compound & space group & case & functional & remark & result & observed \\
\hline
ordered In$_{0.5}$Ga$_{0.5}$BAs$_{2}$ & Amm2 & - & PET-MAD-S 1.6 (machine-learned potential) & - & E$_{form}$ 0.01 eV/atom & - \\
hexagonal diamond tin & - & - & r2SCAN meta-GGA & - & cell length a 4.630 angstrom; lattice constant c 7.626 angstrom; density 5.570 g/cc; mean NN distance 2.840 angstrom; shortest Sn–X distance (X in the first shell) 2.840 angstrom; distance from Sn to its farthest first-shell neighbor 2.854 angstrom & Sn (A5, I41/amd): density = 7.3 g/cm³ (298 K) \\
ordered Ga$_{0.75}$Al$_{0.25}$As$_{0.5}$Sb$_{0.5}$ & P3m1 & - & optB88-vdW & - & computed band gap E$_{g}$ 0.00 eV & - \\
TaAl$_{5}$ & Amm2 & - & SOGGA11 & - & atomic volume 16.9 Å3/atom & - \\
YNi4Ga & Cmmm & - & GGA-PBEsol & - & bulk modulus B$_{0}$ 158 GPa & - \\
BiSeO & I4/mmm & - & PBEsol+D3 & - & m$_{e}$* 0.26 m0 & - \\
HfO2 & Pa-3 & - & OFR2 & - & E$_{form}$ -3.54 eV/atom & HfO2 (monoclinic, P21/c): formation enthalpy = -1144.7 kJ/mol, or -3.9547 eV/atom (298 K) \\
ordered SnSb$_{1.5}$As$_{1.5}$ & Fmm2 & - & HSE06 hybrid DFT & - & computed band gap E$_{g}$ 0.00 eV & - \\
CaMg2H6 & P4/mmm & - & PBE0 & - & lowest optical phonon frequency at Γ (imaginary shown as negative) 158.9 cm-1 & - \\
Lu$_{2}$CN$_{2}$O$_{2}$ & P6$_{3}$/mmc & - & revTPSS & doubtful: it includes the strain energy of another functional's geometry & E$_{form}$ -2.24 eV/atom & - \\
BaAl$_{2}$Te$_{2}$Se$_{2}$ & Pnc2 & - & HSE06 hybrid DFT & - & computed minimum vertical band gap 3.129 eV & - \\
Sc$_2$HgSe$_2$Te$_2$ & C2 & +1.5% (001) biaxial strain & r2SCAN meta-GGA & - & cell length a 8.809 angstrom; lattice parameter b 12.40 angstrom; lattice constant c 6.099 angstrom; density 4.872 g/cc; mean NN distance 2.665 angstrom; shortest Te–X distance (X in the first shell) 2.799 angstrom & - \\